O vacancy near the interface of nitrided SiO2 on 4H-SiC(11-20), 2-coordinated site (all Si) in amorphous SiO2, 5.3 Å away from interface 1
functional: TASK
remark: one site in one model; one charge is only metastable; the same calculation in HSE06 missed its lab check
transition level above valence band of 4H-SiC (+2/+1): -0.53 eV
transition level above valence band of 4H-SiC (+2/0): -0.86 eV
transition level above valence band of 4H-SiC (+1/0): -1.19 eV